First-principles data

According to DFT (r2SCAN), N on Se's site next to Nb on W's site in 2H-WSe2 (P63/mmc) (2H polytype, at the measured lattice, charge 0) (remark: such values missed their lab check, which had only other elements) has an initial-state W 4f binding-energy shift from the perfect crystal (mean over 2 atoms 2.4 Å from the defect's centre) of 0.01 eV, an initial-state Se 3d binding-energy shift from the perfect crystal (one atom 2.5 Å from the defect's centre) of -0.38 eV, an initial-state Se 3d binding-energy shift from the perfect crystal (mean over 2 atoms 2.8 Å from the defect's centre) of -0.25 eV, an initial-state Se 3d binding-energy shift from the perfect crystal (mean over 2 atoms 3.3 Å from the defect's centre) of -0.28 eV, an initial-state W 4f binding-energy shift from the perfect crystal (mean over 2 atoms 3.5 Å from the defect's centre) of -0.08 eV and an initial-state Se 3d binding-energy shift from the perfect crystal (mean over 2 atoms 3.5 Å from the defect's centre) of -0.08 eV.